{"compound": "WTa3Mg2N6", "space_group": "P6_3/mcm, #193", "method": "DFT (r2SCAN)", "net spin moment [Bohr magnetons per atom]": 0.08}
{"compound": "Bi3SiS6", "space_group": "P-1, #2", "method": "r²SCAN+rVV10", "net spin moment [Bohr magnetons per atom]": 0.00}
{"compound": "Ga2MgGeN4", "space_group": "I-42m, #121", "method": "DFT (r2SCAN)", "net spin moment [Bohr magnetons per atom]": 0.00}
{"compound": "BeMgSe2", "space_group": "I-42d, #122", "method": "r²SCAN+rVV10", "net spin moment [Bohr magnetons per atom]": 0.00}